Calculated properties

atomic C on CO-precovered Ru(10-15) (8.9 CO/nm²), periodic surface cell of 1.35 square nanometres; optB88-vdW//rev-vdW-DF2 (remark: the same calculation in rev-vdW-DF2 missed its lab check on clean surfaces; the search may have missed a lower arrangement of the layer); energy of formation from CH4(g) and H2(g) 1.21 eV; ΔΔE_ads vs. clean surface (positive = weaker binding) 0.06 eV
an interstitial O2 molecule in amorphous InGaZnO4 of low density (5.24 g/cm³), at a site beside a void where it rests at charge 0 as a triplet O2 molecule, with O bonded to no metal, and O bonded to Zn at 2.40 Å, Fermi level at the conduction band minimum, against O2 gas; HSE06 (relaxed in HSE06) (remark: a learned potential made the glass; not checked against measurements, and a related check on crystals missed; without dispersion; one site in one model); formation energy in charge state 0 0.18 eV; formation energy in charge state -1 -0.42 eV; formation energy in charge state -2 -0.62 eV